| formula | system | theory | remark | result |
|---|---|---|---|---|
| amorphous indium-gallium oxide (3:1 In:Ga) | O atom (bonded to 3 In and 1 Ga; 3.45 Å from the defect) at interstitial H (charge -1; as H on metal; nearest metals In at 1.8 Å, In at 2.0 Å, Ga at 2.8 Å, In at 3.0 Å and Ga at 3.7 Å) | DFT (r2SCAN) | not checked against measurements; a learned potential made the glass; usually not the lowest form at this charge; without the cell's charged background, about 0.2 eV higher per unit of positive charge; with the core hole its sign may differ | initial-state chemical shift of the O 1s binding energy from its mean in the defect-free film 0.06 eV; O 1s binding energy shift without final-state effects, relative to the same atom in the absence of the defect -0.10 eV |
| H2S adsorbate on a fluorinated wz-ZnO(0001) slab with 5.6 bridging F per nm² | coverage 0.92 per nm², reacted: split into SH (on Zn) and H (on F), 1 S-H bond opened | ωB97M-V//r²SCAN+rVV10 | not checked against measurements; the slab has an unscreened polarization field; other products may be lower | reactive chemisorption energy, gas-phase reference (negative = exothermic) -0.86 eV |
| flat, adsorbate-free fcc Rh(100) surface | slab cell with in-plane area A = 116 Å^2 | DFT (r2SCAN) | not checked against measurements | k∥-conserving fraction of electron reflection 1; fraction of electron reflection that is interband 0.21 |
| Si32C16O48H32 supercell representing OSG (SiCOH) with one CH2 bridge per three oxygen bridges | one NO molecule, at the minimum-energy site of one simulation cell, centre 2.3 Å from the closest atom of the guest-free glass, closest contact N···H = 2.57 Å | r²SCAN+rVV10 | not checked against measurements; the glass is a bond-switching model; the search can miss sites where the gas takes an electron or reacts | E(host + dissolved gas) − E(host) − E(free gas) -0.32 eV; zero-point energy correction to the solution energy 0.03 eV |